With DFT (r2SCAN), we obtain for HfCo2Al5 in I4/mmm a lowest antisite pair formation energy of 1.87 eV.

Calculations on a silicon-for-phosphorus substitution in orthorhombic MgP2 in Pna21, orthorhombic with the study of a defect (r²SCAN, against HSE06's band edges) yield a formation energy of the defect with the Fermi level at mid-gap, under growth conditions that favour it of 1.90 eV.

With r²SCAN+U, we obtain for BaV3O8 in P21/m a Li intercalation capacity of 63 mAh/g.

Calculations on a vanadium-for-scandium substitution in triclinic Nb3Sc11O24 in P1, triclinic with the study of a defect (r²SCAN, against HSE06's band edges) yield a formation energy of the defect with the Fermi level at mid-gap, under growth conditions that favour it of -0.19 eV.

With r²SCAN+U ΔSCF, scaled to measurement, we obtain for Sr2SF2 in P-3m1 an est. first 4f-to-5d transition energy of Ce(III) in absorption of 3.41 eV.

With r²SCAN+rVV10, we obtain for O3-ScNaO2 a ρ of 3.60 g/cm^3, an energy relative to competing phases of -199 meV atom⁻¹ and a cohesive energy (E_coh) of 5.92 eV per atom.

With DFT (r2SCAN), we obtain for orthorhombic Pt2La3Ca in Pmc21, orthorhombic a modulus of rigidity of 15 GPa and a Young's modulus of 41 GPa.

With DFT (r2SCAN), we obtain for hexagonal Ni12La2P7 in P-6, hexagonal a V/N of 12.8 Å^3/atom.